Calculated properties

splitting of surface-bound Si₂H₆ into 2 surface-bound SiH₃ fragments on molybdenum(110) with a pre-existing fluorine coverage of 7.1 atoms per nm², 1.12 nm² cell
functional: r²SCAN+rVV10//rev-vdW-DF2
remark: the same calculation in rev-vdW-DF2 missed its lab check on clean surfaces' barriers; the layer rearranges into a higher form than its reference, and a lower one may exist; an adsorbed state may be short-lived; no saddle, and the path may rise further
maximum energy along the proposed path relative to the separately adsorbed products: 0.40 eV

Si₃H₈* → SiH₃SiHSiH₃* + H* step on Ni/Si-terminated NiSi(111) carrying 0.6 preadsorbed 1,4-diisopropyl-1,4-diazabutadiene (iPr-dad) ligands per nm², 1.54 nm² cell, iPr-dad: 1,4-diisopropyl-1,4-diazabutadiene
functional: optB88-vdW//rev-vdW-DF2
remark: the same calculation in rev-vdW-DF2 missed its lab check on clean surfaces' barriers; getting through the layer probably has a higher barrier; no saddle, as the path falls straight to the products
maximum energy along the proposed path relative to the separately adsorbed products: 1.45 eV
highest energy on the proposed pathway, relative to the vapor-phase reactant: -0.64 eV

bond scission in Si₃H₈* to give SiH₃SiH₂* and SiH₃* on Si-terminated NiSi₂(111) with a pre-existing Cl adlayer of 8.7 atoms per nm², 1.15 nm² cell
functional: RPBE//rev-vdW-DF2
remark: the surface itself rearranges; the layer rearranges into a higher form than its reference, and a lower one may exist; an adsorbed state may be short-lived; no saddle, and the path may rise further; the top lies below the separated reactants or products
maximum energy along the proposed path relative to the separately adsorbed products: -0.45 eV

cleavage of SiH₄* into SiH₃* + H* on a NbSi₂(101̄2) slab terminated by Si and pre-covered by 7.8 CH₃O per nm², 1.53 nm² cell
functional: rev-vdW-DF2
remark: this method missed its lab check on clean surfaces' barriers; the surface itself rearranges; the layer rearranges into a higher form than its reference, and a lower one may exist; no saddle was found on the path
maximum energy along the proposed path relative to the separately adsorbed products: 0.43 eV
highest energy on the proposed pathway, relative to the vapor-phase reactant: 0.36 eV

bond-breaking step O₃* → O₂* + oxygen adatom on iridium (111) with a preadsorbed PF₃ density of 2.9 nm⁻², 1.03 nm² cell
functional: r²SCAN+rVV10//rev-vdW-DF2
remark: the same calculation in rev-vdW-DF2 missed its lab check on clean surfaces' barriers; no saddle, as the path falls straight to the products
maximum energy along the proposed path relative to the separately adsorbed products: 2.19 eV
highest energy on the proposed pathway, relative to the vapor-phase reactant: -3.11 eV